Calculated properties

intermetallic Ca3Cd2 (space group P-3m1, No. 164), in the unit cell of Ca3Ag2 by r²SCAN → ρ_0λ along c 30.13 10⁻¹⁶ Ω m²
intermetallic MgScIrPt (space group P4mm, No. 99) by r²SCAN → ρ_0λ along c 20.55 10⁻¹⁶ Ω m²
Ti2PtAgAl2 (space group P-6m2) by r²SCAN → ρ_0λ along c 4.970 10⁻¹⁶ Ω m²
intermetallic LaZr2Ir2 (space group I4/mmm, No. 139), in the unit cell of LaTa2Ir2 by PBEsol → ρ_0λ along c 18.74 10⁻¹⁶ Ω m²
Hf2ZrCN (space group R3m, No. 160) by PBEsol → ρ_0λ along c 18.33 10⁻¹⁶ Ω m²
InGe2Te3 (space group P-3m1, No. 164), in the unit cell of InSn2Te3 by PBEsol → ρ_0λ along c 18.87 10⁻¹⁶ Ω m²
MgYSiGe2 (space group P3m1, No. 156), in the unit cell of MgYGaGe2 by r²SCAN → ρ_0λ along c 30.86 10⁻¹⁶ Ω m²
Hf2NbCN2 (space group I4mm) by r²SCAN → ρ_0λ along c 26.30 10⁻¹⁶ Ω m²